{"compound": "Al2 Cu1 Ti1", "space_group": "R-3m", "system": "(11-20) surface, 4.2 Å thick layer", "method": "PBEsol", "work function [eV]": 4.06}
{"compound": "Ag1 Au2 Mn1", "space_group": "I-4m2", "system": "(100) surface, 6.0 Å thick layer", "method": "r2SCAN", "work function [eV]": 4.51}
{"compound": "Hf2ZrNbN3", "space_group": "R3m", "system": "(11-20) surface, 4.8 Å film", "method": "r2SCAN", "work function [eV]": 3.35}
{"compound": "Ga2 Pt2 Zn1", "system": "thin (100)-oriented layer, film thickness ~14 Å, plane indexed on the ordered lattice", "method": "HISS", "work function [eV]": 5.03}
{"compound": "Ba", "system": "(0001) film, about 14 Å thick, with Eu for the outermost Ba", "method": "PBEsol", "work function [eV]": 2.57}
{"compound": "Cu1 La4 Zn1", "space_group": "P4/mmm", "system": "(110) surface, 7.9 Å thick layer", "method": "HSE12", "work function [eV]": 2.75}
{"compound": "Al1 Cu1 Lu1", "space_group": "P-62m", "system": "(10-10) surface, 12.1 Å thick layer", "method": "r2SCAN", "work function [eV]": 3.43}
{"compound": "Pd1 Ta2", "space_group": "Fmmm", "system": "(110) surface, 13.8 Å thick layer", "method": "r2SCAN", "work function [eV]": 4.24}
{"compound": "Ag2 Ba4 Pt1", "space_group": "C2/m", "system": "(110) surface, 4.5 Å thick layer", "method": "PBEsol", "work function [eV]": 2.44}
{"compound": "ZrIrCoZn", "space_group": "F-43m", "system": "(110) surface, 10.8 Å film", "method": "HISS+SOC", "work function [eV]": 4.08}
{"compound": "Ir2 Y5", "space_group": "C2/c", "system": "(001) surface, 10.6 Å thick layer", "method": "PBEsol", "work function [eV]": 3.27}
{"compound": "Ag1 Pd3 Te1", "space_group": "P21/m", "system": "(010) surface, 7.1 Å thick layer", "method": "WC", "work function [eV]": 4.78}
{"compound": "Al1 Cu3 Ti2", "space_group": "Cmmm", "system": "(010) surface, 12.7 Å thick layer", "method": "TASK", "remark": "doubtful", "work function [eV]": 3.53}
{"compound": "MnRu5Al4", "space_group": "P4/mmm", "system": "(110) surface, 4.2 Å film", "method": "PBEsol+SOC", "work function [eV]": 4.73}
{"compound": "Co2 Pd1 Pt1", "space_group": "P4/nmm", "system": "(100) surface, 8.0 Å thick layer", "method": "PBEsol", "work function [eV]": 5.15}
{"compound": "Ni2 Pt1 Si3", "space_group": "R3m", "system": "(11-20) surface, 7.4 Å thick layer", "method": "MS0", "remark": "doubtful: the cells may differ in a second way, such as a distortion that only some of them made, so their differences needn't come from the stated change", "work function [eV]": 4.90}